[HSE06-D3(BJ)//r²SCAN+rVV10] (001) SnF4 surface, reaction SnBr* + F* + SiBr4(g) → SnBr2* + SiFBr3(g) at a top Sn atom (originally bonded to 6 F), A = 1.65 nm² per surface cell (remark: not checked against measurements; a state may be metastable): reaction energy of the ligand uptake step = 0.01 eV
[HSE06] substitutional Si on an Al site near the amorphous Al2O3/amorphous SiO2 interface, a-Al2O3 side, 1.0 Å from interface 2, site with 4 O nearest neighbors (remark: one site in one model; one charge is only metastable; the glass itself may hold the carrier; this method missed its lab check; includes rebonding): optical (vertical) transition level ε_opt(0→+1) with respect to the valence band maximum of amorphous Al2O3 = 2.73 eV, reorganisation energy released in charge state +1 after vertical charge transition from 0 = 3.10 eV, mass-weighted displacement ΔQ between charge states +1 and 0 = 10.5 amu^½ Å
[LDA] Er-doped polar orthorhombic HfO2 (Pca2₁) with Er on 6.25% of cation sites and charge-compensating vacancies on 1.56% of O sites, biaxially strained (-2%) (001) film, single Hf30Er2O63 SQS, coherent polarization reversal by exchange of the polar and nonpolar spacer layers (remark: not checked against measurements): energy barrier to polarisation reversal, ΔEb = 60.1 meV per formula unit, ΔE(reversed − initial), same dopant site occupancy = 22.4 meV per formula unit, switched charge density along c divided by two (Ps) = 56.4 μC cm⁻²
[G0W0@ωB97X-D3(BJ)//ωB97X-D3(BJ)] gaseous RhMe(CO)3, name: tricarbonyl(methyl)rhodium (remark: not checked against measurements): binding energy of occupied level 7, counted from the highest, with levels of like energy grouped = 13.5 eV, binding energy of occupied level 8, counted from the highest, with levels of like energy grouped = 15.0 eV, binding energy of occupied level 9, counted from the highest, with levels of like energy grouped = 16.1 eV, binding energy of occupied level 10, counted from the highest, with levels of like energy grouped = 16.6 eV, binding energy of occupied level 11, counted from the highest, with levels of like energy grouped = 17.0 eV, binding energy of occupied level 12, counted from the highest, with levels of like energy grouped = 19.4 eV